{"formula": "Cs₂HoSe₄Tm", "sg": "P2/m, monoclinic", "xc": "r2SCAN+rVV10", "hole mass (along a) [m_e]": 0.50, "hole mass (along b) [m_e]": 0.50, "hole mass (normal to the ab plane) [m_e]": 3.9}
{"formula": "Fe3(O2)4(PO4)2", "sg": "P-1", "xc": "r2SCAN+U+rVV10", "mean electron mass [electron masses]": 14.00}
{"formula": "Rb₂S₄SmTm", "sg": "P2/m, monoclinic", "xc": "r2SCAN+rVV10 shifted to the HSE06 gap", "refractive index at long wavelengths": 2.16, "electronic permittivity": 4.65, "refractive index at 589 nm": 2.26, "birefringence at long wavelengths": 0.092, "birefringence at 589 nm": 0.117, "Abbe number": 15}
{"formula": "MgSn₃", "sg": "P6₃/mmc, hexagonal", "xc": "r2SCAN meta-GGA", "electrons per atom (filled shells, Sn 5s)": 1.7, "band centre from the Fermi level (filled shells, Sn 5s) [eV]": -6.68, "electrons per atom (filled shells, Sn 5p)": 2.6, "band centre from the Fermi level (filled shells, Sn 5p) [eV]": -3.30}
{"formula": "AgPt₂Y₅", "sg": "I4/mcm, tetragonal", "xc": "r2SCAN meta-GGA", "electrons per atom (filled shells, Y 4d)": 2.0, "band centre from the Fermi level (filled shells, Y 4d) [eV]": -2.00, "electrons per atom (filled shells, Pt 5d)": 8.9, "band centre from the Fermi level (filled shells, Pt 5d) [eV]": -3.82, "electrons per atom (filled shells, Ag 4d)": 9.7, "band centre from the Fermi level (filled shells, Ag 4d) [eV]": -5.07}
{"formula": "As₃Ba₂U", "sg": "C2/m, monoclinic", "xc": "r2SCAN+rVV10 shifted to the HSE06 gap", "refractive index at long wavelengths": 3.50, "electronic permittivity": 12.2, "refractive index at 589 nm": 3.25, "birefringence at long wavelengths": 0.228, "birefringence at 589 nm": 0.138, "onset of direct absorption at 1 per μm [eV]": 1.07}
{"formula": "GeLaMgSi", "sg": "I4₁/amd, tetragonal", "xc": "r2SCAN meta-GGA", "mean interband ε2 from 800 to 2500 nm": 28}
{"formula": "RhRuSi₂Y", "sg": "I-4m2, tetragonal", "xc": "r2SCAN meta-GGA", "electrons per atom (filled shells, Y 4d)": 2.0, "band centre from the Fermi level (filled shells, Y 4d) [eV]": -2.85, "electrons per atom (filled shells, Ru 4d)": 7.5, "band centre from the Fermi level (filled shells, Ru 4d) [eV]": -2.69, "electrons per atom (filled shells, Rh 4d)": 8.4, "band centre from the Fermi level (filled shells, Rh 4d) [eV]": -3.35}
{"formula": "Ba₄Bi₃O₁₂Sc", "sg": "Im-3m, cubic", "xc": "r2SCAN meta-GGA", "nearest neighbours (Sc–O) [Å]": 2.12, "nearest neighbours (Bi–O) [Å]": 2.14, "nearest neighbours (Ba–O) [Å]": 3.03}
{"formula": "Cl₈Sc₅", "sg": "C2/m, monoclinic", "xc": "r2SCAN+rVV10", "states at the Fermi level per eV per atom of its element (Sc 3d)": 0.53, "states at the Fermi level per eV per atom of its element (Cl 3p)": 0.014}
{"formula": "AlC₂Mn₄Zn", "sg": "P-6m2, hexagonal", "xc": "r2SCAN meta-GGA", "absorption of a small sphere in water (400 to 700 nm) [μm²/μm³]": 14, "absorption of a small sphere in water (700 to 1350 nm) [μm²/μm³]": 5.3}
{"formula": "Bi₃Se₈Tl₃U", "sg": "R-3m, rhombohedral", "xc": "r2SCAN+rVV10", "field gradient Vzz (Tl) [×10²¹ V/m²]": -6.31, "field gradient's asymmetry (Tl)": 0.22, "field gradient Vzz (Bi) [×10²¹ V/m²]": 8.12, "field gradient's asymmetry (Bi)": 0.43, "quadrupole coupling size (Bi) [MHz]": 82.9, "highest NQR line (Bi) [MHz]": 13.6}